Calculated properties

Task: estimate the r²SCAN result for HgCmF5 (space group P63/mmc).
Answer: bulk modulus 113 GPa